Computed values

LDA run on PdGa₂F₆ in Fm3̄m finished: lowest zone-centre optic mode frequency (negative when imaginary) = -55.18 cm^-1
r²SCAN run on Be₂ZnSe₃ in Cc, under biaxial strain of +3.6% in the (001) plane, other dimensions fixed finished: lowest zone-centre optic mode frequency (negative when imaginary) = 78.67 cm^-1, ε∞ (isotropic average) = 5.833, static refractive index n(0) averaged over directions = 2.415
MACE-MPA-0 (machine-learned potential) run on Rb₂MoOBr₅ in I4mm (remark: doubtful: it relaxed to a cell whose proportions differ from the given one's by over 8%) finished: lowest zone-centre optic mode frequency (negative when imaginary) = -26.90 cm^-1
CHGNet 0.3.0 (machine-learned potential) run on NiCu₂ in P3̄m1, +1.5% [112̄0] uniaxial strain finished: lowest zone-centre optic mode frequency (negative when imaginary) = 74.10 cm^-1
r²SCAN run on CdBe₃S₃Se in Pmm2, uniaxial [100] strain of +3%, laterally clamped finished: lowest zone-centre optic mode frequency (negative when imaginary) = 69.27 cm^-1
PBEsol run on CoPtAl5 in Cm finished: lowest zone-centre optic mode frequency (negative when imaginary) = 66.04 cm^-1, dimensionless electron–phonon coupling λel-ph = 0.316, conduction-electron mean free path at 300 K = 9.823 nm
PBEsol run on SrGa₄Se₇ in C2/c finished: lowest zone-centre optic mode frequency (negative when imaginary) = 13.35 cm^-1
PET-OMat-S (machine-learned potential) run on LiLuS2 in R-3m finished: lowest zone-centre optic mode frequency (negative when imaginary) = 138.7 cm^-1
PBEsol run on TiNbC2 in Pmm2 finished: lowest zone-centre optic mode frequency (negative when imaginary) = 33.15 cm^-1
HSE06 run on TaGeSe₂ in P6̄m2 finished: lowest zone-centre optic mode frequency (negative when imaginary) = 45.87 cm^-1
HSE06 run on GaAuBi2 in R3m, at 3 GPa finished: lowest zone-centre optic mode frequency (negative when imaginary) = 22.74 cm^-1
HSE06 run on Co₂NiAl₃ in P4/mmm, in the Co₂PtAl₃ lattice finished: lowest zone-centre optic mode frequency (negative when imaginary) = 118.3 cm^-1
PBEsol run on hexagonal WC, uniaxial [0001] strain of +2.4%, laterally clamped finished: lowest zone-centre optic mode frequency (negative when imaginary) = 532.6 cm^-1
rVV10 run on PdSe₂Br₂Cl₄ in P1̄, at a pressure of 2 GPa finished: lowest zone-centre optic mode frequency (negative when imaginary) = 45.13 cm^-1
HSE06 run on ordered Hf₀.₅Zr₁.₅Zn in P4mm finished: lowest zone-centre optic mode frequency (negative when imaginary) = 82.57 cm^-1
PET-OMAD-S (machine-learned potential) run on Nb₂MoAl in P4₂/mmc finished: lowest zone-centre optic mode frequency (negative when imaginary) = 101.6 cm^-1
PET-MAD-S 1.6 (machine-learned potential) run on ZrTiCo2Cu2In2 in P-4m2 finished: lowest zone-centre optic mode frequency (negative when imaginary) = 54.81 cm^-1
r²SCAN run on ordered Cd₀.₂₅Zn₀.₇₅O in R3m, -1.6% equibiaxial strain in (112̄0) finished: lowest zone-centre optic mode frequency (negative when imaginary) = 35.96 cm^-1
PBEsol run on Ti2ZrVGe2 in P-4m2 finished: lowest zone-centre optic mode frequency (negative when imaginary) = 108.8 cm^-1
r2SCAN+D3(BJ) run on ZnBeSe₂ in I4̄2d, shear strain of +4.5% between the [110] and [001] directions finished: lowest zone-centre optic mode frequency (negative when imaginary) = 89.57 cm^-1, ε∞ (isotropic average) = 6.021, static refractive index n(0) averaged over directions = 2.454
PET-OMat-S (machine-learned potential) run on MnCo₄Pd in P2/m finished: lowest zone-centre optic mode frequency (negative when imaginary) = 78.81 cm^-1
PBEsol run on LiLu₂RuO₆ in P2₁/c, -2.4% [010] uniaxial strain finished: lowest zone-centre optic mode frequency (negative when imaginary) = 55.18 cm^-1
PBEsol run on Lu₃ScSe₃O₄ in Amm2 finished: lowest zone-centre optic mode frequency (negative when imaginary) = 42.65 cm^-1
PBEsol run on Cs3RbLi2P2 in Pm, +3% uniaxial strain along [100], other dimensions held finished: lowest zone-centre optic mode frequency (negative when imaginary) = 35.65 cm^-1
r²SCAN run on ZrNiCuSi₂ in I4̄m2, uniaxial [100] strain of +2.4%, laterally clamped finished: lowest zone-centre optic mode frequency (negative when imaginary) = 149.7 cm^-1
HSE06 run on NbZnPt2 in P4/mmm finished: lowest zone-centre optic mode frequency (negative when imaginary) = 30.08 cm^-1
PET-OMat-S (machine-learned potential) run on WPtAg in P4/nmm, under biaxial strain of +2.4% in the (001) plane, other dimensions fixed finished: lowest zone-centre optic mode frequency (negative when imaginary) = 21.17 cm^-1
PBEsol run on Fe₂Ni₂Ga in R3̄m finished: lowest zone-centre optic mode frequency (negative when imaginary) = 172.6 cm^-1
EAM (force field) run on Ta₂Pd in I4/mmm (remark: doubtful: it relaxed to a cell whose proportions differ from the given one's by over 8%) finished: lowest zone-centre optic mode frequency (negative when imaginary) = 71.00 cm^-1
r²SCAN run on MgAgInTe₃ in Cm finished: lowest zone-centre optic mode frequency (negative when imaginary) = 30.64 cm^-1
BEEF-vdW run on Cd₃STe₂ in Imm2 finished: lowest zone-centre optic mode frequency (negative when imaginary) = 38.97 cm^-1
SG4 run on Ni₃InSn₂ in P6/mmm, -1.5% equibiaxial strain in (0001) finished: lowest zone-centre optic mode frequency (negative when imaginary) = 79.77 cm^-1